Relaxed structures from a DFT study of interstitial Be at the 90° Shockley partial in Si (Fd-3m)

They can include metastable forms and reference structures, such as a clean host or a free molecule. Learned potentials proposed many of the starting structures, and made any amorphous part.

The defect in the dipole's cell (BeSi576, charge +2, net moment 0.4 μB), relaxed in r2SCAN:
577
Lattice="18.8433 -18.9121 -0.0004 21.0148 18.9121 -0.0003 0 0 15.3992" pbc="T T T"
Si 16.465 -12.985 0.047
Si 23.086 -12.991 0.046
Si 18.679 -12.2 0.04
Si 25.259 -12.157 0.037
Si 11.933 -9.845 0.033
Si 14.173 -9.047 0
Si 9.707 -5.79 0.048
Si 30.648 3.389 0.03
Si 30.743 5.818 0.047
Si 26.254 9.058 0.001
Si 28.494 9.855 0.034
Si 15.169 12.18 0.034
Si 21.758 12.211 0.04
Si 17.349 12.996 0.043
Si 23.973 12.997 0.05
Si 21.014 -16.152 0.104
Si 16.577 -15.345 0.089
Si 7.477 -6.658 0.053
Si 9.697 -3.374 0.069
Si 31.766 -2.865 0.106
Si 5.073 -2.751 0.11
Si 35.381 2.76 0.103
Si 8.649 2.896 0.129
Si 4.349 3.567 0.103
Si 32.978 6.667 0.05
Si 17.255 15.347 0.1
Si 23.876 15.357 0.094
Si 19.431 16.161 0.101
Si 37.976 -0.391 0.192
Si 2.491 0.402 0.195
Be 31.781 1.428 0.214
Si 4.746 -0.395 0.262
Si 35.727 0.41 0.251
Si 9.092 0.618 0.533
Si 31.165 -0.636 0.607
Si 11.36 0.628 1.423
Si 28.941 -0.652 1.515
Si 15.74 -0.395 1.688
Si 24.658 0.404 1.699
Si 26.354 -5.943 1.845
Si 26.392 -3.611 1.808
Si 13.147 -3.474 1.823
Si 19.894 -3.539 1.825
Si 28.602 -2.938 1.802
Si 15.446 -2.742 1.817
Si 22.128 -2.736 1.816
Si 22.399 -0.386 1.754
Si 18 0.396 1.75
Si 18.281 2.747 1.812
Si 24.95 2.748 1.822
Si 11.777 2.91 1.781
Si 27.243 3.489 1.834
Si 13.99 3.598 1.798
Si 20.516 3.551 1.824
Si 14.053 5.937 1.84
Si 15.301 -9.828 1.93
Si 21.943 -9.847 1.918
Si 28.52 -9.795 1.864
Si 17.531 -9.049 1.918
Si 24.138 -9.045 1.907
Si 30.735 -6.782 1.86
Si 17.558 -6.687 1.875
Si 24.15 -6.704 1.866
Si 13.084 -5.856 1.879
Si 19.79 -5.899 1.866
Si 20.629 5.911 1.865
Si 27.33 5.865 1.88
Si 16.257 6.708 1.862
Si 22.861 6.701 1.875
Si 9.688 6.801 1.859
Si 16.28 9.055 1.904
Si 22.899 9.065 1.917
Si 11.904 9.813 1.863
Si 25.13 9.847 1.93
Si 18.479 9.853 1.916
Si 17.705 -16.142 2.026
Si 19.903 -15.349 2.021
Si 13.114 -12.992 1.99
Si 19.789 -12.993 1.973
Si 15.339 -12.196 1.969
Si 21.987 -12.201 1.964
Si 10.816 -9.028 1.96
Si 10.828 -6.622 1.96
Si 32.91 -5.962 1.957
Si 6.321 -5.89 1.983
Si 32.85 -3.622 2.028
Si 6.249 -3.517 2.022
Si 34.992 -2.76 2.027
Si 8.469 -2.651 2.03
Si 5.443 2.767 2.039
Si 34.253 3.559 2.028
Si 7.572 3.661 2.042
Si 7.509 5.992 1.968
Si 29.593 6.619 1.963
Si 29.613 9.029 1.955
Si 18.445 12.208 1.963
Si 25.109 12.218 1.969
Si 20.644 13.002 1.971
Si 20.54 15.359 2.02
Si 22.739 16.15 2.027
Si 1.424 -0.401 2.115
Si 39.034 0.411 2.114
Si 32.044 2.711 2.079
Si 34.635 -0.413 2.176
Si 5.811 0.42 2.211
Si 8.09 -0.314 2.393
Si 32.352 0.313 2.386
Si 12.373 -0.306 3.417
Si 27.981 0.31 3.477
Si 25.705 -0.402 3.613
Si 14.665 0.406 3.588
Si 29.64 -3.75 3.744
Si 16.547 -3.538 3.749
Si 23.187 -3.533 3.748
Si 18.807 -2.75 3.747
Si 25.406 -2.748 3.728
Si 12.024 -2.648 3.74
Si 19.074 -0.398 3.683
Si 21.327 0.409 3.686
Si 28.366 2.647 3.742
Si 14.995 2.75 3.716
Si 21.599 2.761 3.748
Si 17.216 3.542 3.74
Si 10.775 3.758 3.731
Si 18.639 -9.839 3.849
Si 25.224 -9.825 3.838
Si 27.422 -9.05 3.792
Si 20.853 -9.049 3.838
Si 14.196 -6.666 3.809
Si 20.879 -6.69 3.797
Si 27.42 -6.73 3.774
Si 29.641 -6.054 3.776
Si 16.45 -5.902 3.795
Si 23.092 -5.89 3.787
Si 23.858 3.55 3.753
Si 17.322 5.9 3.783
Si 23.968 5.912 3.795
Si 10.78 6.063 3.772
Si 12.999 6.742 3.769
Si 19.537 6.7 3.794
Si 26.222 6.679 3.811
Si 13.001 9.063 3.79
Si 19.572 9.059 3.836
Si 15.195 9.846 3.83
Si 21.787 9.851 3.847
Si 16.578 -15.344 3.947
Si 16.464 -12.984 3.902
Si 23.085 -12.993 3.896
Si 18.678 -12.2 3.892
Si 25.258 -12.159 3.887
Si 11.93 -9.847 3.884
Si 14.17 -9.048 3.851
Si 7.479 -6.66 3.901
Si 9.707 -5.79 3.897
Si 9.697 -3.374 3.918
Si 30.696 3.372 3.924
Si 30.721 5.793 3.896
Si 32.953 6.666 3.905
Si 26.255 9.058 3.851
Si 28.496 9.851 3.882
Si 15.164 12.184 3.878
Si 21.757 12.212 3.89
Si 17.342 13.004 3.89
Si 23.973 12.996 3.899
Si 17.243 15.357 3.947
Si 23.875 15.357 3.944
Si 19.423 16.161 3.949
Si 21.013 -16.153 3.955
Si 31.763 -2.866 3.964
Si 5.073 -2.751 3.96
Si 37.946 -0.394 4.035
Si 2.491 0.402 4.046
Si 35.383 2.762 3.974
Si 8.65 2.896 3.979
Si 4.347 3.566 3.954
Si 4.747 -0.395 4.113
Si 35.684 0.403 4.094
Si 31.3 -0.59 4.39
Si 9.093 0.618 4.382
Si 29.039 -0.618 5.304
Si 11.361 0.628 5.272
Si 15.739 -0.395 5.538
Si 28.637 -2.904 5.644
Si 22.394 -0.386 5.61
Si 18 0.397 5.602
Si 24.649 0.407 5.559
Si 11.777 2.91 5.631
Si 13.989 3.598 5.648
Si 28.52 -9.798 5.714
Si 30.736 -6.787 5.711
Si 17.556 -6.69 5.725
Si 24.16 -6.695 5.716
Si 13.084 -5.854 5.729
Si 19.787 -5.9 5.717
Si 26.365 -5.927 5.694
Si 26.422 -3.589 5.658
Si 13.147 -3.474 5.673
Si 19.892 -3.54 5.677
Si 15.445 -2.741 5.667
Si 22.125 -2.736 5.669
Si 18.28 2.747 5.663
Si 24.962 2.751 5.67
Si 27.264 3.487 5.681
Si 20.515 3.551 5.675
Si 14.053 5.938 5.69
Si 20.63 5.911 5.715
Si 27.335 5.866 5.731
Si 16.257 6.71 5.711
Si 22.862 6.701 5.725
Si 9.688 6.799 5.709
Si 11.904 9.809 5.714
Si 13.096 -13.012 5.835
Si 19.79 -12.992 5.823
Si 15.323 -12.206 5.819
Si 21.988 -12.199 5.815
Si 15.295 -9.836 5.78
Si 21.946 -9.844 5.768
Si 17.526 -9.054 5.768
Si 10.815 -9.025 5.81
Si 24.142 -9.038 5.757
Si 10.828 -6.621 5.811
Si 32.911 -5.97 5.81
Si 6.323 -5.891 5.832
Si 7.509 5.991 5.819
Si 29.595 6.625 5.811
Si 29.612 9.031 5.808
Si 16.279 9.057 5.752
Si 22.899 9.065 5.767
Si 25.131 9.847 5.78
Si 18.477 9.856 5.764
Si 18.442 12.211 5.809
Si 25.11 12.217 5.818
Si 20.642 13.003 5.819
Si 17.705 -16.142 5.879
Si 19.903 -15.349 5.873
Si 32.849 -3.635 5.877
Si 6.25 -3.518 5.871
Si 34.986 -2.757 5.88
Si 8.47 -2.652 5.879
Si 31.963 2.658 5.875
Si 5.444 2.766 5.888
Si 34.184 3.529 5.87
Si 7.572 3.66 5.891
Si 20.537 15.36 5.867
Si 22.737 16.15 5.875
Si 1.414 -0.402 5.96
Si 34.619 -0.411 6.046
Si 39.019 0.409 5.955
Si 5.815 0.419 6.059
Si 8.093 -0.314 6.242
Si 32.338 0.323 6.242
Si 12.372 -0.306 7.267
Si 28.035 0.318 7.293
Si 25.742 -0.396 7.449
Si 14.664 0.407 7.438
Si 19.073 -0.398 7.535
Si 21.326 0.41 7.54
Si 27.423 -9.049 7.641
Si 20.881 -6.688 7.646
Si 27.423 -6.729 7.623
Si 29.642 -6.051 7.624
Si 16.449 -5.901 7.645
Si 23.095 -5.886 7.636
Si 29.647 -3.747 7.591
Si 16.547 -3.538 7.599
Si 23.196 -3.529 7.595
Si 18.806 -2.75 7.597
Si 25.417 -2.739 7.573
Si 12.024 -2.648 7.59
Si 28.393 2.658 7.594
Si 14.994 2.751 7.566
Si 21.602 2.761 7.596
Si 17.214 3.543 7.589
Si 23.863 3.55 7.6
Si 10.775 3.758 7.582
Si 17.321 5.902 7.632
Si 23.969 5.913 7.646
Si 10.78 6.063 7.623
Si 12.999 6.742 7.62
Si 19.537 6.7 7.643
Si 13.001 9.063 7.642
Si 16.459 -12.986 7.748
Si 23.086 -12.992 7.745
Si 18.675 -12.201 7.741
Si 25.259 -12.158 7.737
Si 11.931 -9.847 7.733
Si 18.638 -9.84 7.698
Si 25.226 -9.824 7.687
Si 14.169 -9.047 7.7
Si 20.853 -9.048 7.687
Si 14.196 -6.666 7.658
Si 9.707 -5.79 7.748
Si 30.72 5.797 7.747
Si 26.223 6.678 7.66
Si 19.572 9.059 7.684
Si 26.256 9.058 7.701
Si 15.196 9.843 7.682
Si 21.787 9.85 7.696
Si 28.495 9.854 7.732
Si 15.166 12.179 7.73
Si 21.757 12.211 7.737
Si 17.343 13.003 7.74
Si 23.974 12.996 7.748
Si 21.017 -16.153 7.803
Si 16.561 -15.347 7.791
Si 7.478 -6.659 7.752
Si 9.697 -3.374 7.769
Si 31.773 -2.879 7.82
Si 5.074 -2.753 7.808
Si 35.361 2.759 7.807
Si 8.649 2.895 7.829
Si 30.724 3.383 7.763
Si 4.35 3.567 7.803
Si 32.95 6.667 7.752
Si 17.244 15.356 7.794
Si 23.876 15.356 7.791
Si 19.423 16.161 7.799
Si 37.951 -0.393 7.887
Si 2.494 0.402 7.887
Si 35.691 0.403 7.945
Si 4.748 -0.396 7.958
Si 31.331 -0.604 8.24
Si 9.093 0.617 8.233
Si 29.062 -0.616 9.141
Si 11.36 0.628 9.123
Si 15.738 -0.395 9.388
Si 24.673 0.405 9.399
Si 26.368 -5.923 9.542
Si 26.427 -3.585 9.504
Si 13.146 -3.474 9.523
Si 19.895 -3.539 9.525
Si 28.642 -2.898 9.488
Si 15.444 -2.741 9.517
Si 22.13 -2.735 9.516
Si 22.409 -0.385 9.455
Si 17.997 0.397 9.451
Si 18.28 2.748 9.511
Si 24.965 2.751 9.518
Si 11.776 2.91 9.482
Si 27.264 3.486 9.522
Si 13.989 3.598 9.499
Si 20.515 3.552 9.522
Si 14.053 5.937 9.541
Si 15.295 -9.835 9.629
Si 21.948 -9.842 9.617
Si 28.52 -9.796 9.564
Si 17.527 -9.053 9.617
Si 24.144 -9.036 9.606
Si 30.737 -6.783 9.56
Si 17.557 -6.689 9.574
Si 24.163 -6.692 9.565
Si 13.084 -5.855 9.579
Si 19.789 -5.899 9.566
Si 20.629 5.912 9.564
Si 27.336 5.865 9.581
Si 16.257 6.71 9.562
Si 22.862 6.702 9.574
Si 9.688 6.8 9.559
Si 16.279 9.056 9.603
Si 22.899 9.065 9.617
Si 11.904 9.813 9.564
Si 25.131 9.846 9.63
Si 18.479 9.853 9.613
Si 17.706 -16.14 9.719
Si 19.904 -15.347 9.718
Si 13.096 -13.013 9.68
Si 19.791 -12.991 9.67
Si 15.323 -12.206 9.667
Si 21.989 -12.197 9.663
Si 10.815 -9.025 9.659
Si 10.827 -6.621 9.661
Si 32.916 -5.974 9.663
Si 6.322 -5.892 9.683
Si 32.858 -3.641 9.73
Si 6.249 -3.518 9.722
Si 34.993 -2.76 9.73
Si 8.469 -2.652 9.729
Si 31.964 2.659 9.726
Si 5.444 2.766 9.738
Si 34.185 3.529 9.718
Si 7.572 3.66 9.741
Si 7.51 5.992 9.668
Si 29.594 6.63 9.657
Si 29.611 9.034 9.659
Si 18.446 12.207 9.655
Si 25.11 12.217 9.668
Si 20.644 13.001 9.668
Si 20.542 15.357 9.713
Si 22.741 16.149 9.723
Si 1.43 -0.401 9.804
Si 39.045 0.414 9.792
Si 34.631 -0.413 9.896
Si 5.811 0.419 9.908
Si 8.09 -0.314 10.092
Si 32.351 0.326 10.097
Si 12.371 -0.306 11.117
Si 28.05 0.308 11.143
Si 25.751 -0.399 11.299
Si 14.663 0.406 11.289
Si 29.648 -3.736 11.44
Si 16.547 -3.538 11.448
Si 23.196 -3.529 11.444
Si 18.806 -2.75 11.445
Si 25.418 -2.74 11.42
Si 12.023 -2.648 11.44
Si 19.075 -0.398 11.381
Si 21.33 0.409 11.383
Si 28.379 2.652 11.441
Si 14.995 2.75 11.416
Si 21.6 2.761 11.444
Si 17.215 3.542 11.439
Si 23.859 3.55 11.444
Si 10.775 3.758 11.432
Si 18.64 -9.838 11.546
Si 25.227 -9.822 11.536
Si 14.17 -9.048 11.549
Si 20.855 -9.046 11.537
Si 27.425 -9.045 11.49
Si 14.196 -6.667 11.508
Si 20.882 -6.687 11.495
Si 27.426 -6.724 11.472
Si 29.645 -6.043 11.473
Si 16.45 -5.902 11.494
Si 23.097 -5.886 11.485
Si 17.322 5.901 11.482
Si 23.968 5.912 11.495
Si 10.78 6.063 11.473
Si 12.999 6.743 11.47
Si 19.537 6.7 11.493
Si 26.223 6.677 11.509
Si 13.001 9.064 11.491
Si 19.572 9.06 11.535
Si 15.197 9.843 11.535
Si 21.787 9.851 11.546
Si 16.575 -15.342 11.637
Si 16.466 -12.983 11.594
Si 23.087 -12.991 11.595
Si 18.68 -12.198 11.589
Si 25.26 -12.156 11.586
Si 11.931 -9.848 11.582
Si 7.478 -6.659 11.604
Si 9.706 -5.79 11.598
Si 9.696 -3.374 11.619
Si 35.38 2.763 11.645
Si 30.701 3.386 11.598
Si 30.721 5.801 11.593
Si 32.953 6.666 11.598
Si 26.255 9.057 11.551
Si 28.495 9.852 11.584
Si 15.169 12.18 11.584
Si 21.757 12.212 11.588
Si 17.35 12.995 11.587
Si 23.973 12.996 11.598
Si 17.258 15.345 11.634
Si 23.876 15.357 11.642
Si 19.434 16.159 11.646
Si 21.015 -16.152 11.651
Si 31.776 -2.869 11.664
Si 5.073 -2.751 11.659
Si 37.991 -0.393 11.721
Si 2.492 0.403 11.74
Si 8.649 2.896 11.679
Si 4.349 3.568 11.652
Si 4.747 -0.395 11.81
Si 35.752 0.414 11.757
Si 31.327 -0.59 12.096
Si 9.091 0.618 12.082
Si 29.064 -0.602 13.017
Si 11.359 0.628 12.973
Si 15.739 -0.395 13.237
Si 24.666 0.401 13.243
Si 28.641 -2.89 13.338
Si 22.404 -0.387 13.302
Si 18 0.397 13.299
Si 11.776 2.91 13.331
Si 13.989 3.598 13.348
Si 28.522 -9.794 13.413
Si 30.738 -6.777 13.41
Si 17.557 -6.689 13.424
Si 24.163 -6.691 13.415
Si 13.084 -5.855 13.428
Si 19.788 -5.9 13.415
Si 26.369 -5.921 13.391
Si 26.426 -3.582 13.354
Si 13.146 -3.474 13.372
Si 19.893 -3.54 13.374
Si 15.445 -2.741 13.366
Si 22.127 -2.736 13.363
Si 18.281 2.747 13.361
Si 24.952 2.747 13.365
Si 27.246 3.483 13.364
Si 20.515 3.551 13.372
Si 14.053 5.937 13.39
Si 20.629 5.911 13.414
Si 27.332 5.861 13.432
Si 16.257 6.708 13.412
Si 22.861 6.701 13.424
Si 9.688 6.801 13.408
Si 11.906 9.816 13.414
Si 13.105 -13.012 13.523
Si 19.792 -12.991 13.521
Si 15.331 -12.207 13.514
Si 21.99 -12.197 13.513
Si 15.296 -9.835 13.478
Si 21.948 -9.841 13.467
Si 17.528 -9.053 13.466
Si 10.816 -9.027 13.508
Si 24.144 -9.035 13.456
Si 10.828 -6.622 13.511
Si 32.917 -5.964 13.516
Si 6.321 -5.89 13.533
Si 31.995 2.66 13.531
Si 7.51 5.993 13.518
Si 29.594 6.621 13.505
Si 29.613 9.031 13.513
Si 16.281 9.054 13.454
Si 22.899 9.065 13.467
Si 25.13 9.847 13.479
Si 18.479 9.853 13.465
Si 18.446 12.208 13.51
Si 25.109 12.218 13.518
Si 20.645 13.002 13.52
Si 17.708 -16.14 13.57
Si 19.906 -15.347 13.569
Si 32.865 -3.624 13.571
Si 6.249 -3.517 13.572
Si 35.018 -2.778 13.573
Si 8.469 -2.651 13.58
Si 5.443 2.767 13.588
Si 34.213 3.528 13.566
Si 7.572 3.661 13.591
Si 20.542 15.358 13.567
Si 22.74 16.151 13.575
Si 1.425 -0.4 13.66
Si 34.761 -0.427 13.711
Si 39.036 0.412 13.654
Si 5.811 0.42 13.76
Si 8.09 -0.314 13.942
Si 32.519 0.293 13.866
Si 12.372 -0.306 14.966
Si 28.023 0.3 15.009
Si 25.729 -0.402 15.149
Si 14.665 0.406 15.138
Si 19.075 -0.398 15.231
Si 21.329 0.409 15.232
Si 27.424 -9.045 15.34
Si 20.88 -6.689 15.344
Si 27.422 -6.724 15.322
Si 29.644 -6.045 15.324
Si 16.45 -5.901 15.344
Si 23.093 -5.889 15.334
Si 29.633 -3.736 15.291
Si 16.547 -3.538 15.297
Si 23.19 -3.532 15.293
Si 18.807 -2.75 15.295
Si 25.41 -2.745 15.271
Si 12.024 -2.648 15.289
Si 28.33 2.647 15.295
Si 14.995 2.75 15.266
Si 21.6 2.761 15.295
Si 17.216 3.542 15.289
Si 23.859 3.549 15.298
Si 10.774 3.758 15.281
Si 17.322 5.9 15.332
Si 23.966 5.912 15.345
Si 10.78 6.064 15.322
Si 12.998 6.743 15.319
Si 19.537 6.7 15.343
Si 13.001 9.064 15.34
Si 18.639 -9.839 15.397
Si 25.226 -9.822 15.386
Si 20.854 -9.048 15.386
Si 14.197 -6.666 15.357
Si 26.22 6.678 15.359
Si 19.572 9.059 15.386
Si 15.197 9.843 15.383
Si 21.787 9.85 15.396
